Compound & Symmetry & Method & Energy above competing phases [meV/atom] & Cohesive energy [eV/atom] & States at Fermi level [per eV per atom] \\
\hline
orthorhombic ScTi$_{14}$Re$_5$OsB$_{18}$ & Amm2 & r²SCAN & 33 & 6.74 & 0.28 \\